DFT results

[HSE06] trigonal Ba3OS2 in P-3m1, [1-100] axis strained by +2.4%, remaining dimensions unchanged: mean nearest-neighbour (NN) spacing = 3.018 Å, shortest S–X distance (X in the first shell) = 3.156 Å, maximum distance from S to its first-shell neighbors = 3.171 Å
[PBEsol] cubic SrZrF6 in Fm-3m (remark: doubtful): orientationally averaged effective hole mass (harmonic average) = 5.896 m0
[HSE06] tetragonal ScPd2Cu in I4/mmm: mean density of states in a window of roughly ±0.2 eV centred on EF = 0.254 states/eV per atom, average band velocity magnitude at EF = 8.263 10⁵ m/s
[mBEEF] cubic K2SnH6 in Fm-3m: orientationally averaged effective hole mass (harmonic average) = 1.072 m0